Computed values

CHGNet 0.3.0 (machine-learned potential) predicts that orthorhombic ordered W₀.₅Mo₀.₅Si₂ (space group Cmme, orthorhombic) (biaxially strained by -2% in the (010) plane) has an energy relative to the unstrained cell of 6.163 meV/atom and a mean in-plane stress, positive in tension of -3.571 GPa.
PET-OMAD-S (machine-learned potential) predicts that tetragonal RhCo₃Ni₄Al₈ (space group P4/mmm, tetragonal) (under uniaxial strain of +1.2% in the [001] direction) has an energy relative to the unstrained cell of 0.227 meV/atom and a uniaxial stress, positive in tension of 0.570 GPa.
MACE-MPA-0 (machine-learned potential) gives Mg2Zn2SeTe3 (space group Pm) (+2% biaxial strain in the (001) plane) an energy relative to the unstrained cell of 5.870 meV/atom and a mean in-plane stress, positive in tension of 1.500 GPa.
MACE-MPA-0 (machine-learned potential) predicts that orthorhombic Ga₆AlSb₇ (space group Imm2, orthorhombic) (under biaxial strain of +1% in the (001) plane, other dimensions fixed) has an energy relative to the unstrained cell of 2.000 meV/atom and a mean in-plane stress, positive in tension of 1.051 GPa.
rev-vdW-DF2 predicts that orthorhombic PHF₂ (space group P2₁2₁2₁, orthorhombic) (biaxially strained by +1% in the (001) plane) has an energy relative to the unstrained cell of 0.166 meV/atom and a mean in-plane stress, positive in tension of 0.234 GPa.
MEAM (force field) predicts that tetragonal Fe₂CoNi (space group P4/mmm, tetragonal) (under uniaxial strain of -0.75% in the [100] direction) has an energy relative to the unstrained cell of 0.063 meV/atom and a uniaxial stress, positive in tension of -0.234 GPa.
rev-vdW-DF2 predicts that h-BN (space group P63/mmc) (+3% uniaxial strain along [0001]) has an energy relative to the unstrained cell of 0.555 meV/atom and a uniaxial stress, positive in tension of 0.899 GPa.
PET-OMat-S (machine-learned potential) predicts that orthorhombic PtPdSi₂ (space group Pmn2₁, orthorhombic) (biaxially strained by -2% in the (001) plane) has an energy relative to the unstrained cell of 9.085 meV/atom and a mean in-plane stress, positive in tension of -4.661 GPa.
PET-MAD-S 1.6+D3(BJ) (machine-learned potential) predicts that cubic ordered Mg₀.₂₅Zn₀.₇₅O (space group P4̄3m, cubic) (under uniaxial strain of +1.5% in the [001] direction) has an energy relative to the unstrained cell of 0.468 meV/atom and a uniaxial stress, positive in tension of 0.866 GPa.
SevenNet-l3i5 (machine-learned potential) predicts that monoclinic MgCdZnO₃ (space group Cm, monoclinic) ([010], [001] shear strain component = +1.5%) has an energy relative to the unstrained cell of 0.503 meV/atom and a shear stress of 0.779 GPa.
EAM (force field) predicts that orthorhombic PtNi₂Al₃ (space group Fmm2, orthorhombic) (under uniaxial strain of -2.4% in the [100] direction) has an energy relative to the unstrained cell of 3.333 meV/atom and a uniaxial stress, positive in tension of -3.118 GPa.
DFT (PBEsol) gives KLaMg2O4 (space group P4/mmm) (+1.5% biaxial strain in the (001) plane) an energy relative to the unstrained cell of 5.934 meV/atom and a mean in-plane stress, positive in tension of 4.478 GPa.
DFT (PBE) predicts that cubic ordered Mg₀.₇₅Zn₀.₂₅O (space group P4̄3m, cubic) (biaxially strained by -1.5% in the (001) plane) has an energy relative to the unstrained cell of 1.984 meV/atom and a mean in-plane stress, positive in tension of -1.687 GPa.
DFT (PBEsol) gives Al2PAs (space group R3m) (+0.75% biaxial strain in the (11-20) plane) an energy relative to the unstrained cell of 1.168 meV/atom and a mean in-plane stress, positive in tension of 1.193 GPa.
DFT (PBE) predicts that ScInN2 (space group R-3m) (+1% biaxial strain in the (0001) plane, other dimensions held) has an energy relative to the unstrained cell of 3.175 meV/atom and a mean in-plane stress, positive in tension of 4.338 GPa.
DFT (PBE) gives trigonal Ga₂BAs₃ (space group P3m1, trigonal) (under biaxial strain of +2% in the (0001) plane, other dimensions fixed) an energy relative to the unstrained cell of 8.395 meV/atom and a mean in-plane stress, positive in tension of 3.206 GPa.